{"formula": "NiAs-type AlP", "sg": "#194", "case": "ruthenium on the aluminum site, 1 in every 18 substituted", "xc": "SevenNet-l3i5 (machine-learned potential)", "substitutional energy [eV]": -0.41}
{"formula": "Al6BaRh", "sg": "#123", "case": "gallium on the aluminum site (next to 5 Al), 1 in every 24 substituted", "xc": "HSE06", "substitutional energy [eV]": -0.47}
{"formula": "MoSiTa", "sg": "#189", "case": "rhenium on the molybdenum site, 1 in every 9 substituted", "xc": "r²SCAN", "substitutional energy [eV]": -0.31}
{"formula": "AlGaMg6", "sg": "#123", "case": "lead on the aluminum site, 1 in every 4 substituted", "xc": "PET-OMat-S (machine-learned potential)", "substitutional energy [eV]": -0.15}
{"formula": "NiSi2Zr", "sg": "#63", "case": "cobalt on the nickel site, 1 in every 8 substituted", "xc": "SOGGA", "remark": "doubtful: it includes the strain energy of another functional's geometry", "substitutional energy [eV]": -0.07}
{"formula": "hexagonal close-packed Ni", "case": "gold on a lattice site, 1 in every 36 substituted", "xc": "r2SCAN+rVV10", "substitutional energy [eV]": 0.72}
{"formula": "D022 TaAl3", "sg": "I4/mmm", "case": "Bi substituting for Al (site 1 of 2), 1 in 27", "xc": "PBEsol", "substitutional energy [eV]": 3.30}
{"formula": "GdIr2", "sg": "#227", "case": "zirconium on the gadolinium site, 1 in every 8 substituted", "xc": "PBEsol", "substitutional energy [eV]": 0.42}
{"formula": "Nb3Cr3C", "sg": "Fd-3m", "case": "Mo substituting for Nb, 1 in 12", "xc": "HSE06", "substitutional energy [eV]": 0.72}
{"formula": "Ca3Li4N6Si2", "sg": "#12", "case": "oxygen on the nitrogen site (4-fold site), 1 in every 12 substituted", "xc": "r²SCAN", "substitutional energy [eV]": -0.64}
{"formula": "Al2CaO4", "sg": "#11", "case": "zirconium on the calcium site, 1 in every 4 substituted", "xc": "HSE06", "substitutional energy [eV]": 3.20}
{"formula": "Cd6S5Se", "sg": "P2/m", "case": "P substituting for S (site 3 of 3), 1 in 10", "xc": "HSE06", "remark": "doubtful: it includes the strain energy of another functional's geometry", "substitutional energy [eV]": 2.43}
{"formula": "4Hb-S2Ta", "sg": "#194", "case": "tellurium on the sulfur site (site 1 of 2), 1 in every 24 substituted", "xc": "PET-OMat-S (machine-learned potential)", "remark": "doubtful: it includes the strain energy of another functional's geometry", "substitutional energy [eV]": 1.13}
{"formula": "Ag3Ca4Rh", "sg": "#166", "case": "palladium on the rhodium site, 1 in every 4 substituted", "xc": "HSE06", "remark": "doubtful: it includes the strain energy of another functional's geometry", "substitutional energy [eV]": -0.73}
{"formula": "LaSSeY", "sg": "#160", "case": "hafnium on the yttrium site, 1 in every 7 substituted", "xc": "r2SCAN+SOC", "substitutional energy [eV]": 2.23}
{"formula": "IORb3", "sg": "#221", "case": "bromine on the iodine site, 1 in every 7 substituted", "xc": "BLYP", "substitutional energy [eV]": -0.36}
{"formula": "Ag6InSn", "sg": "#187", "case": "gallium on the tin site, 1 in every 6 substituted", "xc": "optPBE-vdW", "substitutional energy [eV]": -0.02}
{"formula": "InNi3Se2Sn", "sg": "#166", "case": "phosphorus on the selenium site, 1 in every 8 substituted", "xc": "LAK", "remark": "doubtful: it includes the strain energy of another functional's geometry", "substitutional energy [eV]": 0.03}
{"formula": "SrCu2O3", "sg": "Cmmm", "case": "Ca substituting for Cu, 1 in 12", "xc": "BEEF-vdW", "remark": "doubtful: it includes the strain energy of another functional's geometry", "substitutional energy [eV]": -3.86}
{"formula": "Al2C2CrTi3", "sg": "#156", "case": "scandium on the titanium site (site 3 of 3), 1 in every 12 substituted", "xc": "MACE-MPA-0 (machine-learned potential)", "substitutional energy [eV]": 0.83}
{"formula": "La3Pt2Zn4", "sg": "#12", "case": "nickel on the platinum site, 1 in every 6 substituted", "xc": "r²SCAN", "substitutional energy [eV]": 1.92}
{"formula": "Ni9SbTi2", "sg": "#123", "case": "silicon on the antimony site, 1 in every 4 substituted", "xc": "SOGGA", "substitutional energy [eV]": -1.31}
{"formula": "Hf3N8Zr5", "sg": "#166", "case": "tantalum on the zirconium site (site 3 of 3), 1 in every 10 substituted", "xc": "PBEsol", "substitutional energy [eV]": 1.78}
{"formula": "A15 Nb3Pt", "sg": "#223", "case": "palladium on the niobium site, 1 in every 24 substituted", "xc": "HSE06", "remark": "doubtful: it includes the strain energy of another functional's geometry", "substitutional energy [eV]": -0.29}
{"formula": "Cu2HgSe2SiTe2", "sg": "#42", "case": "antimony on the mercury site, 1 in every 4 substituted", "xc": "r2SCAN+SOC", "remark": "doubtful: it includes the strain energy of another functional's geometry", "substitutional energy [eV]": 1.28}
{"formula": "Tl2Cu2ZrS4", "sg": "P-1", "case": "Se substituting for S (3-fold site), 1 in 12", "xc": "HSE06", "substitutional energy [eV]": 0.22}
{"formula": "Ge3La2Rh4Si", "sg": "#115", "case": "gold on the rhodium site (site 1 of 3), 1 in every 16 substituted", "xc": "PBEsol", "substitutional energy [eV]": 0.96}
{"formula": "CoNiSi3Ta", "sg": "#160", "case": "indium on the silicon site (next to 3 Co and 1 Ni), 1 in every 12 substituted", "xc": "HSE06", "substitutional energy [eV]": 2.41}
{"formula": "As4GeSiZn2", "sg": "#121", "case": "gallium on the silicon site, 1 in every 4 substituted", "xc": "TM", "remark": "doubtful: it includes the strain energy of another functional's geometry", "substitutional energy [eV]": -0.19}
{"formula": "Cd3HgS6Zn2", "sg": "#156", "case": "tellurium on the sulfur site (site 5 of 6), 1 in every 18 substituted", "xc": "HSE06", "remark": "doubtful: it includes the strain energy of another functional's geometry", "substitutional energy [eV]": 0.31}
{"formula": "Ga3Al5N7P", "sg": "P3m1", "case": "Sn substituting for Al (site 1 of 5), 1 in 15", "xc": "r²SCAN", "substitutional energy [eV]": 5.14}
{"formula": "S4SnW", "sg": "#164", "case": "phosphorus on the sulfur site (site 3 of 4), 1 in every 24 substituted", "xc": "HSE06+D3(BJ)", "remark": "doubtful: it includes the strain energy of another functional's geometry", "substitutional energy [eV]": 1.82}